{"formula": "LiB15", "sg": "Imma", "xc": "r²SCAN", "lightness in the CIE L*a*b* color space": 61, "CIELAB a* (+ red, − green)": 2, "CIELAB b*": -2, "C*": 3}
{"formula": "Sc2Rh2Zn", "sg": "C2/c", "xc": "r²SCAN", "lightness in the CIE L*a*b* color space": 76, "CIELAB a* (+ red, − green)": 1, "CIELAB b*": -1, "C*": 2}
{"formula": "Mg14GaAl", "sg": "P-6m2", "xc": "r²SCAN", "lightness in the CIE L*a*b* color space": 96, "CIELAB a* (+ red, − green)": 0.00, "CIELAB b*": 0.00, "C*": 0.00}
{"formula": "Sr2MgPt4Sn3", "sg": "P-4m2", "xc": "r²SCAN", "lightness in the CIE L*a*b* color space": 79, "CIELAB a* (+ red, − green)": -7, "CIELAB b*": 11, "C*": 13}
{"formula": "Nd2AuP3", "sg": "Pnma", "xc": "r²SCAN", "lightness in the CIE L*a*b* color space": 73, "CIELAB a* (+ red, − green)": -2, "CIELAB b*": -1, "C*": 2}
{"formula": "Ag4ZnIn2", "sg": "C2/m", "xc": "r²SCAN", "lightness in the CIE L*a*b* color space": 90, "CIELAB a* (+ red, − green)": 1, "CIELAB b*": 1, "C*": 1}
{"formula": "Au5Zn2In", "sg": "Cmmm", "xc": "r²SCAN", "lightness in the CIE L*a*b* color space": 89, "CIELAB a* (+ red, − green)": 0.00, "CIELAB b*": 4, "C*": 4}
{"formula": "HgIn2Bi", "sg": "Fm-3m", "xc": "r2SCAN+rVV10", "lightness in the CIE L*a*b* color space": 88, "CIELAB a* (+ red, − green)": -2, "CIELAB b*": -4, "C*": 5}
{"formula": "V4Mo3Ru", "sg": "Pmmm", "xc": "r²SCAN", "lightness in the CIE L*a*b* color space": 82, "CIELAB a* (+ red, − green)": 2, "CIELAB b*": 3, "C*": 4}
{"formula": "CaLa2SnO", "sg": "P4/mmm", "xc": "r2SCAN+rVV10", "lightness in the CIE L*a*b* color space": 69, "CIELAB a* (+ red, − green)": 0.00, "CIELAB b*": -5, "C*": 5}
{"formula": "BaPdAuSb2", "sg": "P21/m", "xc": "r2SCAN+rVV10", "lightness in the CIE L*a*b* color space": 71, "CIELAB a* (+ red, − green)": 1, "CIELAB b*": 0.00, "C*": 1}
{"formula": "Mn2C", "sg": "Pnnm", "xc": "r²SCAN", "lightness in the CIE L*a*b* color space": 74, "CIELAB a* (+ red, − green)": 1, "CIELAB b*": 1, "C*": 1}
{"formula": "TaW5Mo6", "sg": "Immm", "xc": "r²SCAN", "lightness in the CIE L*a*b* color space": 78, "CIELAB a* (+ red, − green)": 2, "CIELAB b*": -1, "C*": 3}
{"formula": "SrBe13", "sg": "Fm-3c", "xc": "r²SCAN", "lightness in the CIE L*a*b* color space": 78, "CIELAB a* (+ red, − green)": 0.00, "CIELAB b*": 7, "C*": 7}
{"formula": "Mg3GeN", "sg": "Pm-3m", "xc": "r²SCAN", "lightness in the CIE L*a*b* color space": 49, "CIELAB a* (+ red, − green)": 31, "CIELAB b*": -9, "C*": 32}
{"formula": "ScZn11Al", "sg": "C2/m", "xc": "r²SCAN", "lightness in the CIE L*a*b* color space": 86, "CIELAB a* (+ red, − green)": -1, "CIELAB b*": -2, "C*": 2}
{"formula": "NiCu3Au2", "sg": "Cmmm", "xc": "r²SCAN", "lightness in the CIE L*a*b* color space": 85, "CIELAB a* (+ red, − green)": 1, "CIELAB b*": 7, "C*": 7}
{"formula": "Pd6ZnAs", "sg": "P4/mmm", "xc": "r²SCAN", "lightness in the CIE L*a*b* color space": 85, "CIELAB a* (+ red, − green)": 0.00, "CIELAB b*": 1, "C*": 1}
{"formula": "Nb2Ni2Rh", "sg": "P4/mbm", "xc": "r²SCAN", "lightness in the CIE L*a*b* color space": 78, "CIELAB a* (+ red, − green)": 0.00, "CIELAB b*": -5, "C*": 5}
{"formula": "BaCoAl4Si2", "sg": "P4/mmm", "xc": "r²SCAN", "lightness in the CIE L*a*b* color space": 77, "CIELAB a* (+ red, − green)": 2, "CIELAB b*": 1, "C*": 2}
{"formula": "NiPdZnAl", "sg": "P4mm", "xc": "r²SCAN", "lightness in the CIE L*a*b* color space": 75, "CIELAB a* (+ red, − green)": 4, "CIELAB b*": 11, "C*": 12}
{"formula": "SrZn3Sn3", "sg": "R-3m", "xc": "r²SCAN", "lightness in the CIE L*a*b* color space": 84, "CIELAB a* (+ red, − green)": 0.00, "CIELAB b*": -2, "C*": 2}
{"formula": "La2NiPdC", "sg": "P4/mmm", "xc": "r²SCAN", "lightness in the CIE L*a*b* color space": 78, "CIELAB a* (+ red, − green)": -4, "CIELAB b*": 7, "C*": 8}
{"formula": "Ba2InN", "sg": "Cmcm", "xc": "r2SCAN+rVV10", "lightness in the CIE L*a*b* color space": 72, "CIELAB a* (+ red, − green)": -1, "CIELAB b*": 2, "C*": 2}